First-principles data

crystal & space group & method & result \\
\hline
ordered PtTe$_{1.5}$Se$_{0.5}$ & C2/m & r²SCAN+rVV10 & Pt 5d projected DOS at the Fermi level (states/eV per Pt atom) 0.33; Te 5s projected DOS at the Fermi level (states/eV per Te atom) 0.034; Te 5p projected DOS at the Fermi level (states/eV per Te atom) 0.32; Se 4p projected DOS at the Fermi level (states/eV per Se atom) 0.33 \\
CrZnBi$_{2}$O$_{6}$ & P1 & r²SCAN+U & compression modulus 81 GPa \\
Ir$_{5}$CrTi$_{6}$ & Cmmm & DFT (r2SCAN) & mean Bader atomic volume of titanium 9.0 Å^3; mean Bader atomic volume of chromium 13.9 Å^3; mean Bader atomic volume of iridium 21.4 Å^3 \\
copper(II) hexafluorotitanate & P$\bar{1}$ & DFT (r2SCAN) & ratio of bulk modulus to shear modulus 0.95; longitudinal sound velocity v$_{L}$ 3.91 km/s; shear-wave speed c$_{s}$ 2.59 km/s; average acoustic velocity 2.84 km/s; Θ$_{D}$ 362 K; minimum phonon thermal conductivity 0.93 W/(m K) \\
C$_{7}$H$_{11}$O$_{15}$S$_{2}$Sc$_{3}$ & P$\bar{1}$ & hybrid DFT (HSE06) & computed electronic band gap 4.7 eV \\
Sc6InAs2Te3 & C2/m & DFT (r2SCAN) & 400–700 nm absorption cross section per volume of a sphere in water in the small-particle limit 15 μm²/μm³; 700–1350 nm absorption cross section per volume of a sphere in water in the small-particle limit 8.6 μm²/μm³ \\
Y2Ag3SnS6 & C2/m & DFT (r2SCAN) & 400–700 nm absorption cross section per volume of a sphere in water in the small-particle limit 6.8 μm²/μm³; 700–1350 nm absorption cross section per volume of a sphere in water in the small-particle limit 3.2 μm²/μm³ \\
Rb2PdI2Br4 & I4/mmm & hybrid DFT (HSE06) & computed direct band gap 1.32 eV; computed band gap including spin-orbit coupling 0.82 eV; computed SOC-corrected minimum direct gap 1.26 eV \\